DFT results

[rev-vdW-DF2] 3-hexyne adsorbed on W(110), with half a layer of O in threefold hollows (2×1), not dissociated, surface concentration 0.88E14 cm-2 (remark: a bond of the surface opens): shortest interfacial C-W bond, adsorbate C to substrate W = 2.17 Å